Task: estimate the PBEsol result for tungsten-site bismuth (5-fold site) in triclinic La$_{2}$W$_{2}$O$_{9}$ (1 in every 4 substituted) (remark: doubtful).
Answer: calculated largest energy gap near the Fermi level 1.566 eV

Q: What does PBEsol give for the (11-20) surface of BaCo2F6 (P-31m) (10.6 Å film)?
A: The CBM depth below vacuum is 4.7 eV.

Task: estimate the PBEsol result for a (10$\bar{1}$0)-oriented Sc$_{2}$MnRh$_{3}$ surface (#164) (11.5 Å thick).
Answer: specific surface energy 2.1 J/m2

Q: What does r2SCAN give for Ag$_{3}$Br$_{5}$ (#12)?
A: The DOS within ~0.4 eV of E$_{F}$ is 0.416 states/eV per atom.

Task: estimate the DSH result for neutral oxygen at an interstitial site in RbTl$_{3}$I$_{4}$ (#65) (supercell of 32 atoms).
Answer: calculated largest energy gap near the Fermi level 3.398 eV and calculated HOMO-LUMO energy gap ΔE$_{HL}$ 3.398 eV

Task: estimate the HSE12s result for the (100) surface of Zr2Co2Cu (P4/mbm) (13.2 Å film).
Answer: work function 3.5 eV

Task: estimate the r2SCAN result for Ba$_{2}$Nb$_{13}$AgO$_{18}$ (#42).
Answer: cell length a 8.296 Å, b lattice parameter 8.477 Å and c 25.16 Å

Task: estimate the r2SCAN result for the (100) surface of In2Ga2AlN5 (C2) (3.7 Å film).
Answer: mean NN distance 1.876 Å, extent of the slab's atomic coordinates along the surface normal 3.235 Å and closest atom–atom distance 1.676 Å

Q: What does SevenNet-l3i5 (machine-learned potential) give for Cs$_{2}$H$_{4}$AsPO$_{8}$ (#5)?
A: The transverse acoustic velocity v$_{T}$ in polycrystalline form is 1.707 km s⁻¹ and the Debye temperature from elastic wave velocities is 224.8 K.

Q: What does r2SCAN give for Sc$_{2}$Zn$_{2}$Si (#12)?
A: The average volume per atom is 17 Å³ per atom.

Task: estimate the rVV10 result for titanium-site indium in W$_{2}$TiMoTe$_{8}$ (#25) (1 in every 4 substituted).
Answer: DOS within ~0.4 eV of E$_{F}$ 0.445 states/eV per atom

Q: What does r2SCAN give for a (100)-oriented AuSn surface (#62) (4.3 Å thick)?
A: The mean NN distance is 2.735 Å, the extent of the slab's atomic coordinates along the surface normal is 2.571 Å and the closest atom–atom distance is 2.735 Å.

Q: What does r²SCAN+rVV10 give for a neutral missing hafnium atom (next to 12 Fe, 3 Hf and 1 Ta) in Hf$_{2}$ZrTaFe$_{8}$ (#156) (supercell of 36 atoms)?
A: The DOS within ~0.4 eV of E$_{F}$ is 0.623 states/eV per atom, the degree of spin polarisation around E$_{F}$ is -6.76 %, the total spin moment per cell is 43.9 μB and the maximum site-projected spin moment is 2.550 μB.

Q: What does PET-OMat-S (machine-learned potential) give for a neutral missing hydrogen atom (4-fold site) in CsNa$_{2}$H$_{3}$ (#71) (pure-element reservoirs, 30-atom supercell)?
A: The E$_{form}$ is 0.9 eV.

Task: estimate the BEEF-vdW result for SrZrPdTe$_{3}$ (#11) (remark: doubtful: it includes the strain energy of another functional's geometry).
Answer: formation energy from the elements -1.1 eV/atom

Task: estimate the r2SCAN result for V$_{5}$MoMn$_{4}$ (#123).
Answer: formation energy from the elements -0.1 eV/atom

Q: What does PBEsol give for Sr2Pd5Au5 (Pmmm)?
A: The DOS within ~0.4 eV of E$_{F}$ is 0.483 states/eV per atom.

Q: What does HSE12 give for Ti$_{3}$Rh$_{6}$Sn$_{2}$Ge (#71)?
A: The DOS within ~0.4 eV of E$_{F}$ is 0.176 states/eV per atom and the formation energy referenced to the I4/mmm phases of TiRh$_{2}$Sn and TiRh$_{2}$Ge is 5.770 meV/atom.

Task: estimate the r2SCAN result for a (100)-oriented Sc$_{3}$NiC$_{4}$ surface (#71) (3.4 Å thick).
Answer: specific surface energy 2.0 J/m2

Q: What does HSE06 give for a (010)-oriented Ta$_{3}$WMo surface (#12) (6.8 Å thick)?
A: The work function is 4.9 eV.

Task: estimate the r²SCAN+SOC result for boron-site silicon in CaInB$_{2}$O$_{6}$ (#148) (1 in every 8 substituted).
Answer: DOS within ~0.4 eV of E$_{F}$ 0.443 states/eV per atom

Q: What does r2SCAN give for a (110)-oriented PtCu$_{2}$ surface (#141) (7.8 Å thick)?
A: The work function is 4.8 eV.

Q: What does r²SCAN+D3(BJ) give for a neutral platinum self-interstitial in 1T-PtSe$_{2}$ (#164) (supercell of 27 atoms)?
A: The DOS within ~0.4 eV of E$_{F}$ is 0.316 states/eV per atom.

Task: estimate the HISS result for a (010)-oriented ordered In$_{0.8}$Ga$_{0.2}$P$_{0.2}$As$_{0.8}$ surface (#8) (8.4 Å thick).
Answer: calculated min. direct gap 1.890 eV

Q: What does PBEsol give for a (110)-oriented Rb$_{2}$SiF$_{6}$ surface (#225) (8.9 Å thick)?
A: The IP is 8.1 eV.

Task: estimate the HISS+SOC result for a (100)-oriented surface of monoclinic KAuCl2 (No. 12) (8.1 Å film).
Answer: calculated bandgap 5.5 eV

Q: What does r²SCAN+rVV10 give for a (100)-oriented ordered Zr$_{0.5}$Ti$_{0.5}$Ge$_{0.5}$Si$_{1.5}$ surface (#5) (6.5 Å thick) (remark: doubtful: it includes the strain energy of another functional's geometry)?
A: The specific surface energy is 1.9 J/m2.

Q: What does GAM give for Ti4CuGa5 (P4/m) (remark: doubtful: it includes the strain energy of another functional's geometry)?
A: The formation energy from the elements is -0.5 eV/atom.

Q: What does PBEsol give for CaHe$_{2}$ZrF$_{6}$ (#225) (remark: without LO-TO splitting)?
A: The highest Γ-point phonon frequency is 618 1/cm.

Task: estimate the PBEsol+U result for the (001) surface of Na2TiO3 (C2/c) (10.0 Å film) (remark: doubtful: it includes the strain energy of another functional's geometry).
Answer: specific surface energy 1.1 J/m2

Q: What does PBEsol give for the (100) surface of TiTa8 (I4/mmm) (9.8 Å film)?
A: The specific surface energy is 2.7 J/m2.

Task: estimate the r2SCAN result for a (001)-cut slab of CaPdIn$_{2}$ (~8 Å thick, outermost In replaced by Cd).
Answer: work function 3.8 eV